{"formula": "BaLa(BO3)2", "sg": "R-3", "xc": "DFT-r2SCAN", "per-atom electron population of the occupied Ba(5p) states": 5.9, "barium 5p band centre (filled states only, Fermi level at zero) [eV]": -10.56, "per-atom electron population of the occupied La(5d) states": 1.1, "lanthanum 5d band centre (filled states only, Fermi level at zero) [eV]": -3.11, "per-atom electron population of the occupied La(4f) states": 0.2, "lanthanum 4f band centre (filled states only, Fermi level at zero) [eV]": -2.01}
{"formula": "Ca2PtCu3Ga4", "sg": "P-4m2", "xc": "DFT-r2SCAN", "per-atom electron population of the occupied Pt(5d) states": 9.0, "platinum 5d band centre (filled states only, Fermi level at zero) [eV]": -3.67, "per-atom electron population of the occupied Cu(3d) states": 9.7, "copper 3d band centre (filled states only, Fermi level at zero) [eV]": -3.33, "per-atom electron population of the occupied Ga(4s) states": 1.4, "gallium 4s band centre (filled states only, Fermi level at zero) [eV]": -6.47}
{"formula": "LiCeF5", "sg": "I41/a", "xc": "DFT-r2SCAN", "per-atom electron population of the occupied Ce(5d) states": 1.1, "centre of gravity of the occupied Ce 5d states with respect to the top of the valence band [eV]": -2.34, "per-atom electron population of the occupied Ce(4f) states": 0.7, "centre of gravity of the occupied Ce 4f states with respect to the top of the valence band [eV]": -1.21, "per-atom electron population of the occupied F(2p) states": 5.5, "centre of gravity of the occupied F 2p states with respect to the top of the valence band [eV]": -1.19}
{"formula": "W2MnFe3", "sg": "R-3m", "xc": "DFT-r2SCAN", "per-atom electron population of the occupied W(5d) states": 5.1, "tungsten 5d band centre (filled states only, Fermi level at zero) [eV]": -2.64, "per-atom electron population of the occupied Mn(3d) states": 5.7, "manganese 3d band centre (filled states only, Fermi level at zero) [eV]": -2.76, "per-atom electron population of the occupied Fe(3d) states": 6.7, "iron 3d band centre (filled states only, Fermi level at zero) [eV]": -2.89}
{"formula": "Sc5CAs2", "sg": "Pbam", "xc": "DFT-r2SCAN", "per-atom electron population of the occupied Sc(3d) states": 1.9, "scandium 3d band centre (filled states only, Fermi level at zero) [eV]": -2.02, "per-atom electron population of the occupied C(2p) states": 3.4, "carbon 2p band centre (filled states only, Fermi level at zero) [eV]": -2.66, "per-atom electron population of the occupied As(4s) states": 1.5, "arsenic 4s band centre (filled states only, Fermi level at zero) [eV]": -11.70}
{"formula": "CoMnAlO4", "sg": "P4122", "xc": "r²SCAN+U", "per-atom electron population of the occupied Co(3d) states": 7.2, "centre of gravity of the occupied Co 3d states with respect to the top of the valence band [eV]": -2.64, "per-atom electron population of the occupied Mn(3d) states": 5.2, "centre of gravity of the occupied Mn 3d states with respect to the top of the valence band [eV]": -2.15, "per-atom electron population of the occupied Al(3p) states": 0.6, "centre of gravity of the occupied Al 3p states with respect to the top of the valence band [eV]": -5.18}
{"formula": "CsCdP3O9", "sg": "Pnma", "xc": "DFT-r2SCAN", "per-atom electron population of the occupied Cs(5p) states": 6.0, "centre of gravity of the occupied Cs 5p states with respect to the top of the valence band [eV]": -5.43, "per-atom electron population of the occupied Cd(4d) states": 10, "centre of gravity of the occupied Cd 4d states with respect to the top of the valence band [eV]": -5.26, "per-atom electron population of the occupied P(3p) states": 1.1, "centre of gravity of the occupied P 3p states with respect to the top of the valence band [eV]": -5.48}
{"formula": "Y3Ru2Tl", "sg": "P4/mmm", "xc": "DFT-r2SCAN", "per-atom electron population of the occupied Tl(6p) states": 2.1, "thallium 6p band centre (filled states only, Fermi level at zero) [eV]": -1.99}
{"formula": "cubic vacancy-ordered double perovskite Rb2TeI6", "xc": "r²SCAN+rVV10", "per-atom electron population of the occupied Rb(4p) states": 6.0, "centre of gravity of the occupied Rb 4p states with respect to the top of the valence band [eV]": -10.34, "per-atom electron population of the occupied Te(5s) states": 2.0, "centre of gravity of the occupied Te 5s states with respect to the top of the valence band [eV]": -11.31, "per-atom electron population of the occupied Te(5p) states": 3.2, "per-atom electron population of the occupied I(5p) states": 5.4}
{"formula": "Ca2SiS4", "sg": "P21/m", "xc": "DFT-r2SCAN", "per-atom electron population of the occupied Si(3p) states": 2.3, "per-atom electron population of the occupied S(3p) states": 5.0, "centre of gravity of the occupied S 3p states with respect to the top of the valence band [eV]": -2.16}
{"formula": "La2In8Ga", "sg": "P4/mmm", "xc": "DFT-r2SCAN", "per-atom electron population of the occupied La(5d) states": 2.4, "lanthanum 5d band centre (filled states only, Fermi level at zero) [eV]": -2.31, "per-atom electron population of the occupied La(4f) states": 0.2, "lanthanum 4f band centre (filled states only, Fermi level at zero) [eV]": -1.15, "per-atom electron population of the occupied In(5s) states": 1.2, "indium 5s band centre (filled states only, Fermi level at zero) [eV]": -5.11}
{"formula": "KHC3O2", "sg": "P21/c", "xc": "DFT-r2SCAN", "per-atom electron population of the occupied O(2p) states": 4.7, "centre of gravity of the occupied O 2p states with respect to the top of the valence band [eV]": -3.38}
{"formula": "C22H34N2Ni2O20", "sg": "P-1", "xc": "r²SCAN+rVV10", "per-atom electron population of the occupied C(2p) states": 2.5, "centre of gravity of the occupied C 2p states with respect to the top of the valence band [eV]": -5.54, "per-atom electron population of the occupied O(2p) states": 4.9, "centre of gravity of the occupied O 2p states with respect to the top of the valence band [eV]": -4.05}
{"formula": "InBiPo", "sg": "Pnma", "xc": "r²SCAN+rVV10", "per-atom electron population of the occupied In(5s) states": 1.3, "centre of gravity of the occupied In 5s states with respect to the top of the valence band [eV]": -5.44, "per-atom electron population of the occupied In(5p) states": 1.7, "per-atom electron population of the occupied Bi(6s) states": 1.8, "centre of gravity of the occupied Bi 6s states with respect to the top of the valence band [eV]": -10.54, "per-atom electron population of the occupied Bi(6p) states": 3.1}
{"formula": "Zn2NiF6", "sg": "C2/m", "xc": "r²SCAN+U", "per-atom electron population of the occupied Zn(3d) states": 9.9, "centre of gravity of the occupied Zn 3d states with respect to the top of the valence band [eV]": -2.98, "per-atom electron population of the occupied Ni(3d) states": 8.1, "centre of gravity of the occupied Ni 3d states with respect to the top of the valence band [eV]": -2.11, "per-atom electron population of the occupied F(2p) states": 5.8, "centre of gravity of the occupied F 2p states with respect to the top of the valence band [eV]": -2.87}
{"formula": "demicheleite-(I) (BiSI)", "sg": "Pnma", "xc": "r²SCAN+rVV10", "per-atom electron population of the occupied Bi(6s) states": 1.9, "centre of gravity of the occupied Bi 6s states with respect to the top of the valence band [eV]": -9.88, "per-atom electron population of the occupied Bi(6p) states": 2.2, "per-atom electron population of the occupied S(3p) states": 4.6, "centre of gravity of the occupied S 3p states with respect to the top of the valence band [eV]": -2.07, "per-atom electron population of the occupied I(5p) states": 5.3}
{"formula": "K2SrGeO4", "sg": "I-4", "xc": "DFT-r2SCAN", "per-atom electron population of the occupied O(2p) states": 5.2, "centre of gravity of the occupied O 2p states with respect to the top of the valence band [eV]": -1.18}
{"formula": "Sc5HfIn4", "sg": "P4/mmm", "xc": "DFT-r2SCAN", "per-atom electron population of the occupied In(5p) states": 2.5, "indium 5p band centre (filled states only, Fermi level at zero) [eV]": -2.54}
{"formula": "VNi7Sb2As2", "sg": "I4/mmm", "xc": "DFT-r2SCAN", "per-atom electron population of the occupied V(3d) states": 3.9, "vanadium 3d band centre (filled states only, Fermi level at zero) [eV]": -2.88, "per-atom electron population of the occupied Ni(3d) states": 8.8, "nickel 3d band centre (filled states only, Fermi level at zero) [eV]": -2.53, "per-atom electron population of the occupied Sb(5s) states": 1.8, "antimony 5s band centre (filled states only, Fermi level at zero) [eV]": -9.65}
{"formula": "Ce4O4Se3", "sg": "Amm2", "xc": "DFT-r2SCAN", "per-atom electron population of the occupied Se(4p) states": 4.4, "selenium 4p band centre (filled states only, Fermi level at zero) [eV]": -3.68}
{"formula": "EuHAsO4", "sg": "P2/c", "xc": "DFT-r2SCAN", "per-atom electron population of the occupied Eu(5d) states": 0.7, "europium 5d band centre (filled states only, Fermi level at zero) [eV]": -6.89, "per-atom electron population of the occupied Eu(4f) states": 6.8, "europium 4f band centre (filled states only, Fermi level at zero) [eV]": -0.09, "per-atom electron population of the occupied H(1s) states": 0.3, "hydrogen 1s band centre (filled states only, Fermi level at zero) [eV]": -10.53}
{"formula": "Ba3Fe2IrO9", "sg": "P-3m1", "xc": "r²SCAN+U", "per-atom electron population of the occupied Ba(5p) states": 5.9, "centre of gravity of the occupied Ba 5p states with respect to the top of the valence band [eV]": -10.59, "per-atom electron population of the occupied Fe(3d) states": 5.7, "centre of gravity of the occupied Fe 3d states with respect to the top of the valence band [eV]": -5.56, "per-atom electron population of the occupied Ir(5d) states": 6.1, "centre of gravity of the occupied Ir 5d states with respect to the top of the valence band [eV]": -4.82}
{"formula": "SrCa2LaAg4", "sg": "R-3m", "xc": "DFT-r2SCAN", "per-atom electron population of the occupied La(5d) states": 2.8, "lanthanum 5d band centre (filled states only, Fermi level at zero) [eV]": -1.57, "per-atom electron population of the occupied La(4f) states": 0.1, "lanthanum 4f band centre (filled states only, Fermi level at zero) [eV]": -2.03, "per-atom electron population of the occupied Ag(4d) states": 9.9, "silver 4d band centre (filled states only, Fermi level at zero) [eV]": -4.99}
{"formula": "Ba(SCN)Cl·H2O", "sg": "Pnma", "xc": "r²SCAN+rVV10", "per-atom electron population of the occupied Cl(3p) states": 5.8, "centre of gravity of the occupied Cl 3p states with respect to the top of the valence band [eV]": -1.29}